| crystal | system | method | remark | C_Q(²H) [MHz] | quadrupolar asymmetry parameter ηQ |
|---|---|---|---|---|---|
| glassy InGaZnO4 | H atom (of a hydroxyl; nearest O at 0.972 and 1.91 Å; its O has Zn at 1.94 Å (which has 4 O), In at 2.09 Å (5 O)) at interstitial H (charge +1; as a hydroxyl; nearest metals In at 2.6 Å, Ga at 2.7 Å, Zn at 2.7 Å, Zn at 2.8 Å and Ga at 3.0 Å) | HSE06 on r2SCAN geometries | such values missed their lab check, which had only other elements; a learned potential made the glass | 0.272 | 0.04 |